crystal; symmetry; case; theory; mean outward shift of the defect site's first shell of neighbours [Å]; largest shift of a host atom [Å]
orthorhombic TaNbWSi6; Fmm2; neutral Si vacancy defect (VSi) (next to 3 Nb, 5 Si, 1 Ta and 1 W), cell size N_atoms = 27; r2SCAN; 0.020; 0.078
Ca5Ga2Al; Fmmm; neutral Ca vacancy (14-fold site), 32-atom cell; r2SCAN; -0.035; 0.215
orthorhombic In6GaPAs6; Imm2; neutral As vacancy defect (VAs) (site 6 of 6), cell size N_atoms = 28; r2SCAN; -0.179; 0.974
hexagonal Sc4GeC2Bi; P-6m2; neutral C vacancy defect (VC), cell size N_atoms = 32; r2SCAN; 0.093; 0.341
ScRhCu4; F-43m; neutral Rh-on-Cu antisite, 24-atom cell; r2SCAN; 0.050; 0.060
tetragonal Zr3Co2Au; P4/mmm; neutral Zr vacancy defect (VZr) (13-fold site), cell size N_atoms = 24; PBEsol; -0.029; 0.412
tetragonal Rb2NaZrOF5; I4mm; neutral Na-on-Rb antisite defect (NaRb), cell size N_atoms = 30; HSE06; -0.018; 0.744
cubic Ce4Rh12Si; Im-3m; neutral Si-on-Rh antisite defect (SiRh) (12-fold site), cell size N_atoms = 34; r2SCAN; -0.045; 0.185
YNi2Zn3; P6/mmm; neutral Y vacancy, 36-atom cell; r2SCAN; 0.005; 0.053
SiGe; R3; neutral Ge vacancy (next to 4 Si), 32-atom cell; r2SCAN; -0.467; 1.480
ScIrAu2; P4/mmm; neutral Sc vacancy, 32-atom cell; r2SCAN; -0.043; 0.090
HfTaNb; P3m1; neutral Hf-on-Nb antisite, 27-atom cell; r2SCAN; 0.037; 0.182